{"compound": "Si:Zn (Fd-3m, [Zn] = 7.7×10²⁰ cm⁻³, 1.56% of Si sites)", "system": "periodic array of neutral dopants, at the undoped r2SCAN lattice, no spin-orbit coupling", "method": "r2SCAN", "remark": "not checked against measurements", "doping-induced shift of the lowest VBM-derived level [eV]": -0.522, "spectral weight of the lowest VBM-derived level [%]": 23, "doping-induced shift of the second-lowest VBM-derived level [eV]": 0.309, "SW of the 2nd-lowest VBM sublevel [%]": 76}